Computed values

When TiNb$_5$Pt$_2$ (P$\bar{4}$m2, #115) is calculated with r2SCAN, the reflectance at 450 nm is 64 %, the reflectance at 550 nm is 67 %, the reflectance at 633 nm is 66 % and the reflectance at 650 nm is 66 %. When ScMo$_2$Al (P4mm, #99) is calculated with r2SCAN, the compression modulus is 141 GPa. We ran r2SCAN on Ba$_2$Lu(BO$_3$)$_2$Cl (P2$_1$/m, #11) and found that its mean Ba Bader volume is 24.7 Å^3, its mean Lu Bader volume is 11.6 Å^3, its mean B Bader volume is 1.7 Å^3, its mean O Bader volume is 15.2 Å^3 and its mean Cl Bader volume is 32.3 Å^3. When BaAg3 (R-3m) is calculated with r2SCAN, the V$_{zz}$(Ba) is -6.34 ×10²¹ V/m², the η$_Q$(Ba) is 0.00, the magnitude of the Ba quadrupole coupling constant is 36.2 MHz and the highest ν$_{NQR}$(Ba) is 18.1 MHz. We ran r2SCAN+rVV10 on K$_3$Na$_3$MgBr$_8$ (R$\bar{3}$m, #166) and found that its density of states effective mass for electrons is 0.38 m_e, its conduction-band effective DOS at 300 K is 5.8e+18 per cm³, its energy separation to the next conduction band is 1.32 eV, its hole mass is 3.8 m_e, its hole density-of-states effective mass is 7.0 m_e and its 300 K effective density of valence-band states N$_V$ is 4.6e+20 per cm³. When SbSeCl (Pnma, #62) is calculated with r2SCAN+rVV10 shifted to the HSE06 gap, the computed blueshift of the absorption onset from the bandgap is 0.17 eV, the direct optical absorption onset E$_{onset}$ at 10 μm⁻¹ is 2.99 eV, the absorption coefficient at 589 nm from direct transitions is 0.00 per μm and the ideal PCE at 0.5 μm absorber thickness (direct transitions only) is 13.9 %. When Ba$_2$Au$_2$Al (C2/m, #12) is calculated with r2SCAN, the ⟨q$_{Bader}$⟩(Ba) is 1.19 e, the ⟨q$_{Bader}$⟩(Au) is -1.80 e and the ⟨q$_{Bader}$⟩(Al) is 1.22 e. We ran r2SCAN on the 121Sb Mössbauer effect in Ba$_2$Pd$_4$PtSb$_3$ (P$\bar{4}$m2, #115) and found that its ⟨δ⟩ relative to InSb is 0.72 mm/s. When Ag$_2$InGa$_2$ (C2/m, #12) is calculated with r2SCAN, the n(Ag 4d) per atom summed over filled states is 9.7, the centroid of the occupied Ag 4d PDOS (E$_F$ = 0) is -5.37 eV, the n(In 5s) per atom summed over filled states is 1.4, the centroid of the occupied In 5s PDOS (E$_F$ = 0) is -4.71 eV, the n(In 5p) per atom summed over filled states is 1.7 and the centroid of the occupied In 5p PDOS (E$_F$ = 0) is -3.52 eV. When BaAu$_2$GaAl (P4/nmm, #129) is calculated with r2SCAN, the absorptive part of the interband relative permittivity at 3 eV is 5.5 and the absorptive part of the interband relative permittivity at 5 eV is 6.4. When Sc6RhAg (I4/mmm) is calculated with r2SCAN, the E$_f$ is -0.28 eV per atom. When Na$_2$TbPuTe$_4$ (P2/m, #10) is calculated with r2SCAN+rVV10 shifted to the HSE06 gap, the n$_∞$ is 2.58, the ε$_∞$ is 6.68, the refractive index at 589 nm is 2.82, the static electronic birefringence is 0.221, the birefringence Δn at 589 nm is 0.355 and the direct optical absorption onset E$_{onset}$ at 1 μm⁻¹ is 1.82 eV.